DFT results

[r2SCAN+rVV10] cesium tantalum antimonide (CsTaSb2) (I4/mcm, #140): magnetic moment = 0.00 μB per atom
[r2SCAN] Mg2AsBr (R-3m, #166): density = 3.70 g/cm³, cohesive energy = 2.94 eV/atom
[r2SCAN+rVV10] Mg6Sb2Te3 (Imm2, #44): formation energy = -0.72 eV per atom
[r2SCAN] Sr8Hf3Ge5O24 (I4/mmm, #139): density = 6.84 g/cm³, energy above competing phases = 27 meV/atom, cohesive energy = 5.94 eV/atom
[r2SCAN] platinum mercury aluminum silicide (Pt5Hg2AlSi7) (R3m, #160): shear modulus = 30 GPa, Young's modulus = 83 GPa
[r2SCAN] GeSb7 (Pm, #6): magnetic moment = 0.00 μB per atom
[r2SCAN+rVV10] rubidium lanthanum telluride (RbLa2Te3) (P63/mmc, #194), (10-11)-oriented surface: surface energy = 0.60 J/m²
[r2SCAN] cesium gadolinium osmium silicide (CsGdOs4Si4) (P4/mmm, #123) (remark: the magnetic order is undecided): largest atomic moment = 7.05 μB, magnetisation = 0.00 T, size of the spin polarisation at Fermi level = 0.00 %, lead of parallel spins over the best other order = -3 meV per magnetic atom